First-principles data

crystal  symmetry  system  functional  result
AlBNAs  P-6m2  (0001) biaxial strain, ε = +0.5%  HSE06@PBE  calculated minimum direct band gap 1.328 eV
MoCrB4  P6/mmm  uniaxial strain ∥ [1-100]: +1.5%  PBEsol  magnetic moment per atom 0.00 Bohr magnetons per atom
calcite-type chromium borate  -  FM  PBEsol  maximum local spin moment 2.421 μB
Ti6GaPb  P-6m2  -  r2SCAN  average volume per atom 17.4 Å³ per atom
Hf3Si3N8  R3  -  PET-OMat-S (machine-learned potential)  average volume per atom 11.9 Å³ per atom
LiIn  Pm-3m  at the lattice parameters of LiPb  r2SCAN  near-Fermi-level density of states (DOS, window half-width ≈ 0.2 eV) 0.335 states/eV per atom; Fermi-surface average of v_F 12.30 10⁵ m/s; G_VRH 10.16 GPa; aggregate Young's modulus Y (VRH) 25.70 GPa; C11 20.05 GPa; C12 17.21 GPa
CdHgZn2Se4  P3m1  (0001) biaxial strain, ε = +1%  PBE0  calculated minimum direct band gap 1.547 eV
Ti2MoCN2  Imm2  at the lattice parameters of Ti2HfCN2  PBEsol  average nearest-neighbor distance ⟨d_NN⟩ 2.136 Å; average Mo-site bond length (6 nearest neighbors) 2.203 Å